1. GaLaO3 in P6_3/mmc, no. 194: r2SCAN+D3(BJ) E_form -2.9 eV/atom
2. AlMgAu6 in Fm-3m, no. 225: HSE06 hybrid DFT E_form -0.3 eV/atom
3. CaSrCl2Br2 in P-1, no. 2: r2SCAN+SOC (remark: doubtful: it includes the strain energy of another functional's geometry) E_form -2.6 eV/atom
4. Rb2NaBaF6 in Fm-3m: HSE06 hybrid DFT E_form -2.6 eV/atom